Calculated properties

At the LDA level, In2AlGaAsSb3 (Amm2) (+5.4% shear strain between [001] and [010]) shows an E_strained − E_unstrained of 9.108 meV/atom and a shearing stress of 1.797 GPa.
At the MACE-MPA-0 (machine-learned potential) level, ThNi5 (P6/mmm, No. 191) (under biaxial strain of -0.75% in the (0001) plane) shows an E_strained − E_unstrained of 1.414 meV/atom and a half-trace of the in-plane stress tensor (compression negative) of -2.171 GPa.
According to PET-OMat-S (machine-learned potential), TiMoN2 (P-6, No. 174) (under biaxial strain of -0.8% in the (0001) plane) has an E_strained − E_unstrained of 2.411 meV/atom and a half-trace of the in-plane stress tensor (compression negative) of -4.682 GPa.
According to PET-OMAD-S (machine-learned potential), Sn2CSi5 (Cmm2, No. 35) (-3% [100] uniaxial strain, lateral dimensions fixed) has an E_strained − E_unstrained of 9.042 meV/atom and a σ_uniaxial (tensile > 0) of -4.657 GPa.
At the RPBE level, cubic BaZrO3 (Pm-3m) (+1% uniaxial strain along [111], other dimensions held) shows an E_strained − E_unstrained of 1.181 meV/atom and a σ_uniaxial (tensile > 0) of 2.447 GPa.
According to Tersoff (force field), 4H-SiC (P63mc) (-2.4% uniaxial strain along [0001], other dimensions held) has an E_strained − E_unstrained of 10.45 meV/atom and a σ_uniaxial (tensile > 0) of -13.68 GPa.
According to SevenNet-l3i5 (machine-learned potential), Zr2WTiSi4 (Pm, No. 6) (-1.6% [100] uniaxial strain) has an E_strained − E_unstrained of 2.922 meV/atom and a σ_uniaxial (tensile > 0) of -3.684 GPa.
According to LDA, a two-dimensional (2D) nanosheet of Sn2SiGeSe8 (biaxial in-plane strain ε = +2.4%) has an E_strained − E_unstrained of 13.23 meV/atom and a mean normal membrane stress (tension positive) of 2.178 N/m.
According to CHGNet 0.3.0 (machine-learned potential), TiTaNbC3 (I4mm, No. 107) (under biaxial strain of +0.8% in the (001) plane) has an E_strained − E_unstrained of 1.777 meV/atom and a half-trace of the in-plane stress tensor (compression negative) of 3.322 GPa.
At the PET-OMat-S (machine-learned potential) level, CuCo2InO4 (C2/m, No. 12) (under biaxial strain of -1% in the (001) plane) shows an E_strained − E_unstrained of 2.306 meV/atom and a half-trace of the in-plane stress tensor (compression negative) of -3.328 GPa.
At the optB88-vdW level, zinc blende InBi (under biaxial strain of -0.8% in the (110) plane) shows an E_strained − E_unstrained of 0.739 meV/atom and a half-trace of the in-plane stress tensor (compression negative) of -0.388 GPa.
According to PET-MAD-S 1.6 (machine-learned potential), FeB-type TiSi (under biaxial strain of +0.75% in the (001) plane) has an E_strained − E_unstrained of 1.546 meV/atom and a half-trace of the in-plane stress tensor (compression negative) of 2.202 GPa.
According to PBEsol, cubic CsPbF3 (under biaxial strain of -0.75% in the (001) plane) has an E_strained − E_unstrained of -0.114 meV/atom and a half-trace of the in-plane stress tensor (compression negative) of -0.941 GPa.
According to PET-MAD-S 1.6 (machine-learned potential), InGa3As2Sb2 (P3m1, No. 156) (under biaxial strain of +1.6% in the (0001) plane) has an E_strained − E_unstrained of 4.748 meV/atom and a half-trace of the in-plane stress tensor (compression negative) of 1.706 GPa.
At the PET-MAD-S 1.6 (machine-learned potential) level, Ta3Nb2Ru5 (P4/mmm, No. 123) (under biaxial strain of -3% in the (110) plane) (remark: doubtful: it relaxed to a cell whose proportions differ from the given one's by over 8%) shows an E_strained − E_unstrained of 24.16 meV/atom and a half-trace of the in-plane stress tensor (compression negative) of -9.112 GPa.
According to SevenNet-0 (machine-learned potential), Fe4SnSi3 (R3, No. 146) (-0.5% [0001] uniaxial strain) has an E_strained − E_unstrained of 0.131 meV/atom and a σ_uniaxial (tensile > 0) of -0.683 GPa.
According to r²SCAN, BaZnAsF (P4/nmm, No. 129) (-2.4% [100] uniaxial strain, lateral dimensions fixed) has an E_strained − E_unstrained of 4.582 meV/atom and a σ_uniaxial (tensile > 0) of -2.936 GPa.
At the MACE-MPA-0 (machine-learned potential) level, Co2Ni5Al7 (P2/m) (+2.4% biaxial strain in the (010) plane, other dimensions held) shows an E_strained − E_unstrained of 14.80 meV/atom and a half-trace of the in-plane stress tensor (compression negative) of 7.768 GPa.
At the PBE level, Al6Ga2P7N (Cm, No. 8) ([001], [010] shear strain component = +3%) shows an E_strained − E_unstrained of 2.252 meV/atom and a shearing stress of 1.245 GPa.
At the PBE level, YScN2 (P3m1, No. 156) (+3% [0001] uniaxial strain) shows an E_strained − E_unstrained of 12.01 meV/atom and a σ_uniaxial (tensile > 0) of 10.11 GPa.
According to PBEsol, alpha-quartz SiO2 (under biaxial strain of -1% in the (0001) plane) has an E_strained − E_unstrained of 0.995 meV/atom and a half-trace of the in-plane stress tensor (compression negative) of -0.833 GPa.
At the PBE level, BaSrHf2O6 (Pmm2) (+3% biaxial strain in the (100) plane, other dimensions held) shows an E_strained − E_unstrained of 27.00 meV/atom.
At the PET-MAD-S 1.6 (machine-learned potential) level, LuPtSn (P-62m, No. 189) (under biaxial strain of +3% in the (0001) plane) shows an E_strained − E_unstrained of 15.06 meV/atom and a half-trace of the in-plane stress tensor (compression negative) of 3.705 GPa.
At the SevenNet-l3i5 (machine-learned potential) level, MgCdSn2Se4 (Cmmm) (+1.6% uniaxial strain along [001]) shows an E_strained − E_unstrained of 1.044 meV/atom and a σ_uniaxial (tensile > 0) of 0.841 GPa.